Computed values

## YRuSiO6 [P-31c]
r²SCAN results
ρ: 5.14 g/cm^3
ΔE vs. competing phases: 37 meV/atom
E_coh per atom: 6.08 eV/atom

## MnRu4AlB2 [P-6m2, #187]
r²SCAN results
ρ: 8.77 g/cm^3
ΔE vs. competing phases: 189 meV/atom
E_coh per atom: 5.78 eV/atom
density of states at the Fermi energy: 0.65 per eV per atom

## Ni2CoMoO6 [P-1, #2]
r²SCAN+U results
ρ: 5.67 g/cm^3

## CsInO2 [Pbca, #61]
r²SCAN results
ρ: 5.50 g/cm^3
ΔE vs. competing phases: 3 meV/atom
E_coh per atom: 3.87 eV/atom

## Sn4As2Se [Cmcm, #63]
r²SCAN+rVV10 results
ρ: 6.29 g/cm^3
ΔE vs. competing phases: 141 meV/atom
E_coh per atom: 3.29 eV/atom
density of states at the Fermi energy: 0.40 per eV per atom

## SrCuSb2O5 [P-1, #2]
r²SCAN results
ρ: 5.54 g/cm^3
ΔE vs. competing phases: 87 meV/atom
E_coh per atom: 4.51 eV/atom

## CoP [Pnma]
PBEsol results
ρ: 6.75 g/cm^3
density of states at the Fermi energy: 0.50 per eV per atom
experiment: density = 6.24 g/cm³ (MnP type)

## BiSnTe [P-3m1]
r²SCAN+rVV10 results
ρ: 7.36 g/cm^3
ΔE vs. competing phases: 41 meV/atom
E_coh per atom: 2.99 eV/atom
density of states at the Fermi energy: 0.04 per eV per atom

## Co3B2 [C2/m]
r²SCAN results
ρ: 7.94 g/cm^3
ΔE vs. competing phases: 57 meV/atom
E_coh per atom: 5.48 eV/atom
density of states at the Fermi energy: 0.49 per eV per atom

## YMo2N5 [C2/c]
r²SCAN+rVV10 results
ρ: 6.79 g/cm^3
ΔE vs. competing phases: -90 meV/atom
E_coh per atom: 6.04 eV/atom

## FeAlW2O6F6 [R3]
r²SCAN+U+rVV10 results
ρ: 5.57 g/cm^3

## CoF3 [C2/c, #15]
r²SCAN+U results
ρ: 4.01 g/cm^3
experiment: CoF3 (R-3c): density = 3.89 g/cm³ (293 K)

## Cu2MnHfS4 [Pmn2_1, #31]
r²SCAN+rVV10 results
ρ: 5.49 g/cm^3
E_coh per atom: 4.87 eV/atom

## Fe3NS2 [I-4m2, #119]
r²SCAN results
ρ: 4.40 g/cm^3
E_coh per atom: 4.46 eV/atom
density of states at the Fermi energy: 0.388 per eV per atom

## NaCu(SO4)F [C2/c, #15]
r²SCAN results
ρ: 3.61 g/cm^3
ΔE vs. competing phases: -8 meV/atom
E_coh per atom: 4.19 eV/atom

## CuGa3O5 [P6_3/mmc, #194]
r²SCAN results
ρ: 6.10 g/cm^3
ΔE vs. competing phases: 66 meV/atom
E_coh per atom: 4.72 eV/atom